DFT results

an N vacancy near the interface of SiO2 on Si3N4 (model 2) (0.4 Å into the amorphous SiO2 from interface 2, at a site bonded to 3 Si, Fermi level at the VBM of amorphous Si3N4, against N2 molecules) was studied in r2SCAN (remark: one site in one model; includes a wider rearrangement of the stack; the defect moves or rebonds away from this site; not checked against measurements), where its formation energy (q = +1) equals 1.67 eV.
Within HSE06, a substitutional Nb impurity at the In site (Nb_In) in In3AlAs4 (P-43m) (ordered alloy, chemical potentials referenced to the elemental phases) (remark: a hybrid suits this metal reservoir poorly; not checked against measurements) is found to have a formation energy ΔEf with the Fermi level at the center of the bandgap of 1.28 eV, a preferred defect charge q with the electron chemical potential at mid-gap of 1 e, a formation energy at the VBM for charge state +2 of 0.73 eV, a formation energy at the VBM for charge state +1 of 0.76 eV and a formation energy at the VBM for charge state 0 of 1.29 eV.
Within rev-vdW-DF2, the band of the antisymmetric deformation of CH3 bonded to two Rh (the higher in wavenumber of 2 such; one mode per cell) at the reacting site before the step Me* + H* → CH4 (earlier: CH4 dissociates at a bond to H) on pristine Rh(111) (in-plane cell area of 1.0 nm²) (remark: not checked against measurements) is found to have an infrared band strength per cell for out-of-plane polarisation of 0.0 km/mol.
Within r2SCAN, a Ga atom (bonded to 4 O; 3.04 Å from the defect) at an O vacancy holding one H (charge +1; as H on metal; the missing O was bonded to 1 In and 2 Ga; nearest metals Ga at 1.7 Å, In at 2.7 Å, Ga at 2.9 Å, Ga at 3.0 Å and Zn at 3.1 Å) in amorphous phase of In-Ga-Zn-O with 1:2:1 cation stoichiometry (remark: such values missed their lab check; a learned potential made the glass) is found to have a nuclear quadrupole coupling constant C_Q of ⁷¹Ga of 18.8 MHz and an EFG asymmetry parameter η of 0.77.